HISS run on ZnHgSi2P4 (space group I-4) finished: calculated energy band gap = 2.49 eV
HSEsol run on Ca₂Zn₄AlSn₃ (space group No. 21) finished: calculated energy band gap = 0.00 eV
DFT (r2SCAN) run on TiTaNb (space group No. 156) finished: lowest zone-center optical phonon frequency (negative if imaginary) = 128.1 cm⁻¹
r2SCAN+SOC run on PdAg₂Sn₄ (space group No. 12) finished: calculated energy band gap = 0.00 eV
DFT (PBEsol) run on ordered HgGeP₀.₅As₁.₅ (space group No. 5), 42% unlike-species pairs, C2 ordering finished: E_f = 0.04 eV per atom
WC run on Rb₃SF (space group No. 221) finished: E_f = -1.62 eV per atom
DFT (LDA) run on TiSnPtSe₆ (space group No. 156), -1% uniaxial deformation along [1-100] finished: average volume per atom = 21.9 Å³ per atom
mBEEF run on Ti₄CdSb (space group No. 187) finished: near-Fermi-level density of states (DOS, window half-width ≈ 0.2 eV) = 0.979 states/eV per atom